First-principles data

Task: estimate the SevenNet-0 (machine-learned potential) result for a Bi-for-Si substitution (BiSi) (next to 3 C and 1 Ge) in C2Ge2Si3Sn (P3m1, No. 156) (1 in 12).
Answer: substitution energy 0.7 eV